We ran r²SCAN, against HSE06's band edges on interstitial Be (Be_i) in O6PtSr2Ti (No. 87) and found that its donor level below the CBM is 0.62 eV and its deepest defect energy level (above the VBM or below the CBM, whichever is closer) is 0.62 eV.

When interstitial Ge in Ca2Ge7O16 (P-4b2) is calculated with r²SCAN, against HSE06's band edges, the donor level below the CBM is 1.38 eV and the deepest defect energy level (above the VBM or below the CBM, whichever is closer) is 1.89 eV.

When interstitial Zn in Bi4GeSe7 (P-3m1) is calculated with a hydrogen-like model (on r²SCAN+rVV10's band mass) (remark: a hydrogen-like estimate), the donor level below the CBM is 0.00 eV and the deepest defect energy level (above the VBM or below the CBM, whichever is closer) is 0.00 eV.

We ran r²SCAN, against HSE06's band edges on a Cr-for-Ag substitution (Cr_Ag) in chalcopyrite AgInS2 (No. 122) and found that its donor level below the CBM is 0.17 eV, its deepest defect energy level (above the VBM or below the CBM, whichever is closer) is 0.17 eV, its defect PL peak position is 1.11 eV and its classical capture barrier height in the configuration coordinate diagram is 1.65 eV.

When interstitial Cu in Bi7Ta3O18 (P1) is calculated with r²SCAN, against HSE06's band edges, the donor level below the CBM is 0.94 eV, the deepest defect energy level (above the VBM or below the CBM, whichever is closer) is 1.78 eV and the acceptor level position above Ev is 2.72 eV.

We ran r²SCAN, against HSE06's band edges on interstitial vanadium in Cd2GeP4Si (No. 82) and found that its donor level below the CBM is 0.79 eV, its acceptor level position above Ev is 1.76 eV and its deepest defect energy level (above the VBM or below the CBM, whichever is closer) is 0.81 eV.

We ran r²SCAN+rVV10, against HSE06's band edges on an As-for-Te substitution (As_Te) in Cd2SeTe (No. 115) and found that its donor level below the CBM is 1.34 eV, its acceptor level position above Ev is 0.18 eV, its deepest defect energy level (above the VBM or below the CBM, whichever is closer) is 0.18 eV, its defect PL peak position is 1.05 eV and its classical capture barrier height in the configuration coordinate diagram is 2.33 eV.

When interstitial Zn (Zn_i) in In4Te3 (No. 58) is calculated with a hydrogen-like model (on r²SCAN+rVV10's band mass) (remark: a hydrogen-like estimate), the donor level below the CBM is 0.00 eV and the deepest defect energy level (above the VBM or below the CBM, whichever is closer) is 0.01 eV.

We ran r²SCAN, against HSE06's band edges on interstitial S (S_i) in Bi2La4O9 (No. 1) and found that its donor level below the CBM is 2.07 eV.

When Hg on Zn's site in ZnTeO4 (P2/c) is calculated with r²SCAN, against HSE06's band edges, the donor level below the CBM is 1.54 eV and the deepest defect energy level (above the VBM or below the CBM, whichever is closer) is 1.17 eV.

When a Co-for-Sn substitution (Co_Sn) in In2O6SnZn (No. 146) is calculated with r²SCAN, against HSE06's band edges, the donor level below the CBM is 1.71 eV, the acceptor level position above Ev is 2.27 eV and the deepest defect energy level (above the VBM or below the CBM, whichever is closer) is 1.26 eV.

We ran r²SCAN, against HSE06's band edges on interstitial Ag (Ag_i) in monoclinic MoO6Y2 and found that its donor level below the CBM is 0.69 eV and its deepest defect energy level (above the VBM or below the CBM, whichever is closer) is 1.03 eV.

We ran r²SCAN, against HSE06's band edges on a vanadium-for-Si substitution in KP3Si2 (No. 15) and found that its donor level below the CBM is 0.88 eV, its acceptor level position above Ev is 1.62 eV and its deepest defect energy level (above the VBM or below the CBM, whichever is closer) is 0.80 eV.

When C on S's site in AsS2 (P21) is calculated with r²SCAN+rVV10, against HSE06's band edges, the donor level below the CBM is 1.79 eV, the acceptor level position above Ev is 1.66 eV and the deepest defect energy level (above the VBM or below the CBM, whichever is closer) is 0.40 eV.

We ran r²SCAN, against HSE06's band edges on a Be-for-Al substitution (Be_Al) in Al2CaO4-II and found that its donor level below the CBM is 5.24 eV, its defect PL peak position is 3.14 eV and its classical capture barrier height in the configuration coordinate diagram is 1.67 eV.

We ran r²SCAN, against HSE06's band edges on a Cr-for-In substitution (Cr_In) in Al3InP4 (No. 215) and found that its donor level below the CBM is 1.64 eV, its acceptor level position above Ev is 1.55 eV and its deepest defect energy level (above the VBM or below the CBM, whichever is closer) is 0.86 eV.

We ran r²SCAN, against HSE06's band edges on interstitial As (As_i) in Ruddlesden–Popper O10Sr4Ti3 and found that its donor level below the CBM is 0.83 eV, its acceptor level position above Ev is 2.53 eV and its deepest defect energy level (above the VBM or below the CBM, whichever is closer) is 1.31 eV.

When interstitial Li (Li_i) in Al4Ga2O9 (No. 165) is calculated with r²SCAN, against HSE06's band edges, the donor level below the CBM is 0.53 eV and the deepest defect energy level (above the VBM or below the CBM, whichever is closer) is 0.53 eV.

We ran r²SCAN, against HSE06's band edges on interstitial Ni in ScGa7N8 (Cm) and found that its donor level below the CBM is 0.97 eV and its deepest defect energy level (above the VBM or below the CBM, whichever is closer) is 1.58 eV.

When interstitial Pd (Pd_i) in PbS2 (No. 140) is calculated with r²SCAN, against HSE06's band edges, the donor level below the CBM is 0.44 eV and the deepest defect energy level (above the VBM or below the CBM, whichever is closer) is 0.09 eV.

We ran r²SCAN, against HSE06's band edges on a N-for-Ge substitution (N_Ge) in GeIn4S4 (No. 205) and found that its donor level below the CBM is 0.58 eV, its acceptor level position above Ev is 1.77 eV, its deepest defect energy level (above the VBM or below the CBM, whichever is closer) is 0.58 eV, its defect PL peak position is 1.25 eV and its classical capture barrier height in the configuration coordinate diagram is 2.08 eV.

We ran r²SCAN, against HSE06's band edges on interstitial Li in ν-DyBO3 (P-1) (remark: 4f levels left out) and found that its donor level below the CBM is 1.53 eV, its acceptor level position above Ev is 5.74 eV and its deepest defect energy level (above the VBM or below the CBM, whichever is closer) is 1.53 eV.

We ran r²SCAN, against HSE06's band edges on a Mn-for-Si substitution (Mn_Si) in GeP4SiZn2 (No. 82) and found that its donor level below the CBM is 1.53 eV, its acceptor level position above Ev is 0.89 eV and its deepest defect energy level (above the VBM or below the CBM, whichever is closer) is 0.89 eV.

When interstitial P (P_i) in orthorhombic O12W3Y2 is calculated with r²SCAN, against HSE06's band edges, the donor level below the CBM is 2.62 eV, the acceptor level position above Ev is 4.70 eV and the deepest defect energy level (above the VBM or below the CBM, whichever is closer) is 2.62 eV.

When a Cr-for-In substitution (Cr_In) in zinc blende InP is calculated with r²SCAN, against HSE06's band edges, the donor level below the CBM is 0.91 eV, the acceptor level position above Ev is 1.07 eV and the deepest defect energy level (above the VBM or below the CBM, whichever is closer) is 0.44 eV.

We ran r²SCAN, against HSE06's band edges on Mn on Zr's site in PbZrO3 (Pbam) and found that its donor level below the CBM is 3.56 eV, its acceptor level position above Ev is 1.82 eV, its deepest defect energy level (above the VBM or below the CBM, whichever is closer) is 1.82 eV, its defect PL peak position is 0.75 eV and its classical capture barrier height in the configuration coordinate diagram is 0.11 eV.

When a Rh-for-Te substitution (Rh_Te) in O4SeTe (No. 46) is calculated with r²SCAN, against HSE06's band edges, the donor level below the CBM is 3.89 eV, the acceptor level position above Ev is 1.31 eV and the deepest defect energy level (above the VBM or below the CBM, whichever is closer) is 1.48 eV.

We ran r²SCAN, against HSE06's band edges on Cr on B's site in chalcopyrite CuBSe2 (I-42d) and found that its donor level below the CBM is 1.83 eV, its acceptor level position above Ev is 1.28 eV and its deepest defect energy level (above the VBM or below the CBM, whichever is closer) is 1.11 eV.

When Co on Al's site in GaAl7N8 (Cm) is calculated with r²SCAN, against HSE06's band edges, the donor level below the CBM is 4.08 eV, the acceptor level position above Ev is 2.46 eV, the deepest defect energy level (above the VBM or below the CBM, whichever is closer) is 2.46 eV, the defect PL peak position is 2.22 eV and the classical capture barrier height in the configuration coordinate diagram is 2.26 eV.

When interstitial F in GeSi7O16 (P3121) is calculated with r²SCAN, against HSE06's band edges, the donor level below the CBM is 5.91 eV, the acceptor level position above Ev is 1.91 eV and the deepest defect energy level (above the VBM or below the CBM, whichever is closer) is 1.91 eV.

We ran r²SCAN, against HSE06's band edges on interstitial Na (Na_i) in orthorhombic CaO3Zr and found that its donor level below the CBM is 0.21 eV and its deepest defect energy level (above the VBM or below the CBM, whichever is closer) is 0.21 eV.

When interstitial Cu (Cu_i) in MgO3Zr (No. 161) is calculated with r²SCAN, against HSE06's band edges, the donor level below the CBM is 1.10 eV and the deepest defect energy level (above the VBM or below the CBM, whichever is closer) is 2.76 eV.